First-principles data

Within rev-vdW-DF2, a single titanium atom substituted into the niobium lattice 2.2 Å beneath the (110) face is found to have a Ti z-coordinate relative to the top atoms of the clean slab (positive towards vacuum) of -2.24 angstrom, a Ti displacement from the ideal lattice site of 0.01 angstrom, a Ti–Nb NN distance of 2.79 angstrom, a q_Bader(Ti) of 0.86 e and a maximum relaxation distance of any host atom of 0.09 angstrom. Within rev-vdW-DF2, Ti_Al in RuAl(100) (Al termination, depth 2.8 Å) is found to have a Ti z-coordinate relative to the top atoms of the clean slab (positive towards vacuum) of -2.86 angstrom, a Ti displacement from the ideal lattice site of 0.04 angstrom, a Ti–Ru NN distance of 2.58 angstrom, a Ti–Al NN distance of 2.88 angstrom, a q_Bader(Ti) of 1.33 e and a maximum relaxation distance of any host atom of 0.04 angstrom. Within rev-vdW-DF2, substitutional Ti at a top-layer Si site of the Si-terminated C54-TiSi2(111) surface (lattice parameters a < b < c, Ti moves off the lattice site on relaxation) (remark: the clean surface is partly reconstructed) is found to have a Ti z-coordinate relative to the top atoms of the clean slab (positive towards vacuum) of 0.47 angstrom, a Ti displacement from the ideal lattice site of 2.26 angstrom, a Ti-to-nearest-Ti distance of 2.50 angstrom, a Ti–Si NN distance of 2.53 angstrom, a q_Bader(Ti) of 0.82 e and a maximum relaxation distance of any host atom of 0.50 angstrom. Ti_Ni in FM Ni(111) (site depth 4.0 Å) was studied in rev-vdW-DF2, where its Ti z-coordinate relative to the top atoms of the clean slab (positive towards vacuum) equals -3.97 angstrom, its Ti displacement from the ideal lattice site equals 0.04 angstrom, its Ti–Ni NN distance equals 2.48 angstrom, its q_Bader(Ti) equals 1.27 e, its change in the slab's magnetic moment equals -3.8 μB and its maximum relaxation distance of any host atom equals 0.07 angstrom. Ti substituting for one Ru atom at a depth of 4.2 Å in Ru/Si-terminated RuSi(110) (CsCl structure) was studied in rev-vdW-DF2, where its Ti z-coordinate relative to the top atoms of the clean slab (positive towards vacuum) equals -4.10 angstrom, its Ti displacement from the ideal lattice site equals 0.14 angstrom, its Ti–Si NN distance equals 2.61 angstrom, its Ti–Ru NN distance equals 2.72 angstrom, its q_Bader(Ti) equals 1.17 e and its maximum relaxation distance of any host atom equals 0.15 angstrom. Within rev-vdW-DF2, a single titanium atom substituted into the copper lattice 5.4 Å beneath the (100) face is found to have a Ti z-coordinate relative to the top atoms of the clean slab (positive towards vacuum) of -5.31 angstrom, a Ti displacement from the ideal lattice site of 0.05 angstrom, a Ti–Cu NN distance of 2.57 angstrom, a q_Bader(Ti) of 1.22 e and a maximum relaxation distance of any host atom of 0.14 angstrom. a single Ti-for-Cu substitution 3.5 Å under the terminating Al plane of θ-CuAl2(001) was studied in rev-vdW-DF2, where its Ti z-coordinate relative to the top atoms of the clean slab (positive towards vacuum) equals -3.37 angstrom, its Ti displacement from the ideal lattice site equals 0.10 angstrom, its Ti–Cu NN distance equals 2.50 angstrom, its Ti–Al NN distance equals 2.66 angstrom, its q_Bader(Ti) equals 0.55 e and its maximum relaxation distance of any host atom equals 0.17 angstrom. Within rev-vdW-DF2, one Ti atom in Mo(100) (substitutional site, top surface layer) (remark: a whole plane shifted sideways, so it may depend on the slab's size) is found to have a Ti z-coordinate relative to the top atoms of the clean slab (positive towards vacuum) of 0.10 angstrom, a Ti displacement from the ideal lattice site of 0.26 angstrom, a Ti–Mo NN distance of 2.64 angstrom, a q_Bader(Ti) of 0.87 e and a maximum relaxation distance of any host atom of 0.34 angstrom.